First-principles data

With DFT-LDA, we obtain for GaAl2BN4 (Cm) (remark: doubtful: it includes the strain energy of another functional's geometry) a formation energy of -1.42 eV per atom.

Calculations on orthorhombic vanadium titanium niobium silicide VTi₂NbSi₈ (Amm2) with r2SCAN meta-GGA (remark: doubtful: it includes the strain energy of another functional's geometry) yield a formation energy of -0.42 eV per atom.

Calculations on tetragonal barium nickel lead silicide BaNi₂PbSi (I4mm) with DFT (PBE) yield a formation energy of -0.31 eV per atom.

Calculations on orthorhombic sodium scandium manganese fluoride Na₂ScMnF₇ (Ima2) with PBE+U yield a formation energy of -3.46 eV per atom.

Calculations on PbGeH8 (Amm2) with r2SCAN meta-GGA (remark: doubtful: it includes the strain energy of another functional's geometry) yield a formation energy of 0.26 eV per atom.

Calculations on Hf2Zr5N7 (C2/m) (C2/m order with 48% unlike pairs) with DFT (PBEsol) yield a formation energy of -1.98 eV per atom.

With DFT (PBEsol), we obtain for NbP (Fm-3m) a formation energy of -0.70 eV per atom.

Calculations on hexagonal molybdenum rhenium selenide MoReSe₄ (P6̄m2) with MACE-MPA-0 (machine-learned potential) (remark: doubtful: it includes the strain energy of another functional's geometry) yield a formation energy of -0.35 eV per atom.